Calculated properties

Within PBE, the Zr_Y defect in Al2LaO6Y (R32) (1 out of 4) is found to have a substitution energy E_sub of 3.36 eV.